ordered Zr0.5Ti0.5N (space group #166) / revPBE / electronic DOS in a window of about ±0.2 eV centered on the Fermi energy 0.389 states/eV per atom
Mg2InPO2 (space group I4/mmm) / LDA / electronic DOS in a window of about ±0.2 eV centered on the Fermi energy 0.127 states/eV per atom